Calculated properties

When RhFeF6 (space group R-3, No. 148) is calculated with r2SCAN+U, the energy above the hull (EAH) is 22 meV atom⁻¹ and the calculated density is 4.68 g/cm³.
We ran r2SCAN on NbZrO4 (space group C2/m, No. 12) and found that its single-crystal elastic constant C11 is 299 GPa, its single-crystal elastic constant C12 is 145 GPa, its single-crystal elastic constant C13 is 102 GPa, its single-crystal elastic constant C22 is 343 GPa, its single-crystal elastic constant C23 is 95.7 GPa and its single-crystal elastic constant C33 is 315 GPa.
When Au2GeBi (space group Pmmn, No. 59) is calculated with r2SCAN, the dNN(Au–Ge) is 2.67 angstrom and the dNN(Au–Bi) is 3.00 angstrom.
When SnIrZr (space group P-62c, No. 190) is calculated with r2SCAN, the ε″ (interband, 0.5 eV) is 24, the ε″ (interband, 0.75 eV) is 16, the ε″ (interband, 1 eV) is 22, the ε″ (interband, 1.25 eV) is 24, the ε″ (interband, 1.5 eV) is 19 and the ε″ (interband, 2 eV) is 25.
When Li5AlS4 (space group Pmmn) is calculated with r2SCAN, the aluminum electric field gradient (Vzz) is -0.59 ×10²¹ V/m², the EFG asymmetry parameter η at the Al site is 0.70, the unsigned quadrupole coupling constant (QCC) of Al is 2.10 MHz and the highest pure quadrupole resonance frequency of aluminum is 0.583 MHz.
We ran r2SCAN on PdNbB (space group Cmcm, No. 63) and found that its formation energy from the elements is -0.65 eV/atom.
We ran r2SCAN on GaCaBaGe (space group Amm2, No. 38) and found that its unsigned quadrupole coupling constant (QCC) of Ca is 1.95 MHz, its highest pure quadrupole resonance frequency of calcium is 0.401 MHz, its gallium electric field gradient (Vzz) is 2.44 ×10²¹ V/m², its EFG asymmetry parameter η at the Ga site is 0.99, its unsigned quadrupole coupling constant (QCC) of Ga is 10.1 MHz and its highest pure quadrupole resonance frequency of gallium is 5.81 MHz.
We ran r2SCAN on Zr2Ru6C (space group Fm-3m) and found that its ε″ (interband, 0.5 eV) is 97, its ε″ (interband, 0.75 eV) is 51, its ε″ (interband, 1 eV) is 37, its ε″ (interband, 1.25 eV) is 23, its ε″ (interband, 1.5 eV) is 18 and its ε″ (interband, 2 eV) is 19.
When MnAg2LaCl8 (space group P-1, No. 2) is calculated with r2SCAN+U+rVV10 shifted to the HSE06 gap, the calculated energy difference ΔE (absorption onset minus band gap) is 0.08 eV, the lowest photon energy with direct absorption coefficient α_dir ≥ 10 μm⁻¹ is 1.90 eV and the ideal solar cell efficiency for a 0.5 μm thick absorber with direct absorption only is 28.2 %.
When Al2InAu3Pd3 (space group P-62m, No. 189) is calculated with r2SCAN, the In 5p orbital occupancy per atom is 2.3, the centre of gravity of the occupied In 5p states with respect to the Fermi energy is -4.16 eV, the Al 3p orbital occupancy per atom is 2.2 and the centre of gravity of the occupied Al 3p states with respect to the Fermi energy is -3.97 eV.
We ran r2SCAN+rVV10 on PaLa2Na3Se6 (space group C2/m, No. 12) and found that its total magnetic moment per atom is 0.00 μ_B/atom.
We ran r2SCAN on AuTi2HfC (space group P4/mmm, No. 123) and found that its dNN(Ti–C) is 2.09 angstrom, its dNN(Hf–C) is 2.21 angstrom and its dNN(Hf–Au) is 2.96 angstrom.
We ran r2SCAN on Ta2YbBa3O9 (space group P-3m1, No. 164) and found that its average volume of barium atoms by Bader partitioning is 22.5 Å³, its average volume of ytterbium atoms by Bader partitioning is 12.6 Å³, its average volume of tantalum atoms by Bader partitioning is 9.2 Å³ and its average volume of oxygen atoms by Bader partitioning is 13.5 Å³.
We ran r2SCAN on Rh5Hf6Mg (space group Immm, No. 71) and found that its mean Bader effective charge QB of Mg is 1.50 e, its mean Bader effective charge QB of Hf is 1.44 e and its mean Bader effective charge QB of Rh is -2.02 e.
When Y2Ba3O5Br2 (space group I4/mmm, No. 139) is calculated with HSE06, the calculated bandgap is 5.21 eV.
We ran r2SCAN on KGeBS4 (space group P2_1, No. 4) and found that its K 3p orbital occupancy per atom is 6.0, its DOS-weighted average of E − E_VBM over occupied K 3p states is -13.10 eV, its Ge 4s orbital occupancy per atom is 1.2, its DOS-weighted average of E − E_VBM over occupied Ge 4s states is -10.03 eV, its Ge 4p orbital occupancy per atom is 2.2 and its B 2p orbital occupancy per atom is 2.3.
We ran r2SCAN on GaRh2Th (space group P6_3/mmc, No. 194) and found that its Th-6d N(EF) per eV per Th atom is 0.66, its Th-5f N(EF) per eV per Th atom is 0.14, its Rh-4d N(EF) per eV per Rh atom is 0.29, its Ga-4s N(EF) per eV per Ga atom is 0.036 and its Ga-4p N(EF) per eV per Ga atom is 0.39.
We ran r2SCAN+U on CrGaO3 (space group C2/c, No. 15) and found that its largest sphere-integrated spin magnetisation is 2.44 μ_B.
When Na3HgF6 (space group R3) is calculated with r2SCAN, the Hg-5d N(EF) per eV per Hg atom is 2.53 and the F-2p N(EF) per eV per F atom is 1.01.
When NbK5O4Cl2 (space group Amm2, No. 38) is calculated with r2SCAN, the VB1–VB2 splitting is 0.00 eV.
We ran r2SCAN+rVV10 on CsSeCN (space group Pnma, No. 62) and found that its bulk/shear modulus ratio is 2.43, its longitudinal wave speed cL is 2.62 km s⁻¹, its vt is 1.35 km s⁻¹, its mean sound velocity vm is 1.51 km s⁻¹, its Debye temperature θD is 150 K and its amorphous limit of the lattice thermal conductivity is 0.33 W/(m K).
When C8H12MgN2O8 (space group P2_1/c, No. 14) is calculated with r2SCAN+rVV10, the single-crystal elastic constant C11 is 52.4 GPa, the single-crystal elastic constant C12 is 44.8 GPa, the single-crystal elastic constant C13 is 13.9 GPa, the single-crystal elastic constant C22 is 120 GPa, the single-crystal elastic constant C23 is 11.0 GPa and the single-crystal elastic constant C33 is 41.9 GPa.
When ZnNiFeF6 (space group P42nm) is calculated with r2SCAN+U, the hole effective density of states (Nv) at 300 K is 7.1e+20 cm⁻³, the spacing between the uppermost valence band and the next one of like spin is 0.00 eV and the absolute energy difference between the majority- and minority-spin VBMs is 1.80 eV.
When Ti2CaO5 (space group Cmcm, No. 63) is calculated with r2SCAN (remark: elastically unstable), the single-crystal elastic constant C44 is 43.3 GPa, the single-crystal elastic constant C55 is 71.3 GPa and the single-crystal elastic constant C66 is -16.5 GPa.